First-principles data

bare RuAl(110) surface, surface Ru atom (bonded to 6 Al and 4 Ru, and to C of the adsorbate; 0.1 Å above the adsorbate-free surface's top heavy atom; one of 2 alike) beside reacted CF2 (split into CF (on Ru) and F (on Al)), areal coverage of 1.00 per square nanometer / PBEsol ΔSCF on r2SCAN+rVV10 geometries (remark: its lab check passed, but had no case like this; other products may be lower) / Ru 3d5/2 core-level shift with respect to the substrate line 0.41 eV